DFT results

digallium pentatelluride in #12, sheet, 2 monolayers | HISS | EA: 4.00 eV
(100) MgAg₂SiTe₄ surface in #121, 15.7 Å thick film | PBEsol | EA: 4.86 eV
InGa₂Te₃ in #8, sheet, 2 monolayers | PBEsol+D3 | EA: 3.55 eV
(110) LaCu₂F₆ surface in #12, 7.4 Å thick film | r2SCAN | EA: 4.82 eV